First-principles data

We ran r2SCAN on YAu6In in C2/m and found that its imaginary part of the interband dielectric function at 0.5 eV is 71, its imaginary part of the interband dielectric function at 0.75 eV is 58, its imaginary part of the interband dielectric function at 1 eV is 53, its imaginary part of the interband dielectric function at 1.25 eV is 45, its imaginary part of the interband dielectric function at 1.5 eV is 36 and its imaginary part of the interband dielectric function at 2 eV is 16.

We ran r2SCAN on Sr₂NiPt₃Si₄ in P4̄m2 and found that its average Bader volume of Sr is 16.6 Å3, its average Bader volume of Ni is 15.1 Å3, its average Bader volume of Pt is 25.1 Å3 and its average Bader volume of Si is 13.9 Å3.

We ran r2SCAN on LaYGaSi in Amm2 and found that its ΔH_f is -0.79 eV atom⁻¹.

We ran r2SCAN on Pd₁₉Ge₁₂ in C2 and found that its average Bader volume of Pd is 16.6 Å3 and its average Bader volume of Ge is 14.6 Å3.